Ti2SiO6 in Cc / rigid-ion Morse (force field) (remark: doubtful) / E_mix (ref. SiO2 and TiO2, both C2/c) 13.87 meV per atom